1. Si3N4/GaN (polar faces), N atom (bonded to 1 H at 1.03 Å, 2 Si at 1.90 to 1.91 Å and 1 Ga at 2.11 Å; 4.0 Å from the defect's centre; 1.4 Å into the amorphous Si3N4 from the interface at the Ga face (0001) of GaN) at a Ga dangling bond (backed by three N) (charge +1; 1.1 Å into the GaN from the interface at the Ga face (0001) of GaN) in a stack: r²SCAN ΔSCF on HSE06 geometries (remark: atoms' shifts narrowly missed their lab check; one small model of the interface; includes this model's interface dipole) N 1s CLS vs. the mean BE in the defect-free GaN interior 2.15 eV
2. amorphous Si3N4 with 4.3 NH2 and 4.3 NH per nm², N atom (bonded to 2 C and Ti; one of 3 alike) of intact adsorbed Ti(NMe2)4, coverage 0.86 per nm²: PBEsol ΔSCF on r²SCAN+rVV10 geometries (remark: not checked against measurements; one small patch, and a learned potential made the glass; the surface is metastable, as it has a lower form; partly dissociated, with a bond stretched by over 18%; a bond of the surface opens) N 1s XPS chemical shift vs. N bonded to 2 C and Ti in gas-phase Ti[N(CH3)2]4 -0.51 eV
3. Si(100)-(2×1), with one OH and one H on each dimer, and every OH on the same side of the row, N atom (in a molecule with no bond to the surface; bonded to 2 C and Si; accepting an H bond from O) of intact adsorbed SiMe3(NMe2), coverage 0.85 per nm²: HSE06 ΔSCF on r²SCAN+rVV10 geometries (remark: not checked against measurements) N 1s BE shift referenced to N attached to 2 C and one Si in TMSDMA vapor -0.13 eV
4. clean Ir(111) surface, N atom (in C3H9AlN; bonded to 3 C and Al) of reacted AlH3(NMe3) (split into C3H9AlN (on Ir) and 3 × H (on Ir)), adsorption density 0.98 nm⁻²: RPBE ΔSCF on r²SCAN+rVV10 geometries (remark: not checked against measurements; other products may be lower; the hole is probably overscreened in this small cell) core-level N 1s binding-energy shift (relative to N bonded to 3 C and Al in gaseous AlH3(NMe3), after adding the adsorbate-free surface's work function) 1.20 eV